First-principles data

Calculations on Ta8V (space group I4/mmm, no. 139) with rMS-RPBEl yield a density of states within about 0.2 eV of the Fermi energy of 1.392 states/eV per atom. Calculations on a (100)-oriented Mg3Y2Co2 surface (space group Cmmm, no. 65) (7.4 Å film) with HISS yield a density of states within about 0.2 eV of the Fermi energy of 0.539 states/eV per atom. With rVV10, we obtain for a (001)-oriented UAsS surface (space group P4/nmm, no. 129) (7.9 Å film) a density of states within about 0.2 eV of the Fermi energy of 1.254 states/eV per atom, a spin polarization near E_F of 85.66 % and a highest spin moment of any atom of 2.293 μ_B. With DFT-PBEsol, we obtain for Si3C (space group Cmcm, no. 63) a density of states within about 0.2 eV of the Fermi energy of 0.192 states/eV per atom. Calculations on the (100) surface of Ag3Sn (space group I4/mmm) (8.4 Å film) with DFT-r2SCAN (remark: doubtful: the k-mesh, or the interpolation on it, may be too coarse) yield a density of states within about 0.2 eV of the Fermi energy of 0.411 states/eV per atom. Calculations on Sr2AgGa (space group Amm2, no. 38) with DFT-r2SCAN yield a density of states within about 0.2 eV of the Fermi energy of 0.774 states/eV per atom and a Fermi velocity averaged over the Fermi surface of 4.180 10⁵ m/s. Calculations on a (110)-oriented Y2IrIn surface (space group P4/mmm, no. 123) (4.9 Å film) with r2SCAN+SOC yield a density of states within about 0.2 eV of the Fermi energy of 0.596 states/eV per atom. Calculations on a (001)-cut slab of Fe5Co6Al (about 12 Å thick ({110} on the underlying cubic axes)) with DFT-r2SCAN yield a density of states within about 0.2 eV of the Fermi energy of 0.387 states/eV per atom, a spin polarization near E_F of -25.02 % and a highest spin moment of any atom of 3.126 μ_B.